Simulation summary

| Formula | Space group | System | Functional | Remark | Result |
|---|---|---|---|---|---|
| (100) LiF surface | - | ligand transfer F* + HI → I* + HF, which hands I to a top Li atom (originally bonded to 5 F), 1.18 nm² supercell | ωB97M-V//r²SCAN+rVV10 | r2SCAN+rVV10 missed its lab check on barriers; no saddle was found; the ligand ends on another atom | activation barrier (from the adsorbed state) 0.59 eV |
| zincblende InP | F-43m | migration of the Sb interstitial, path: the lowest for long-range travel, charge +1 | r2SCAN meta-GGA | - | migration barrier 1.05 eV |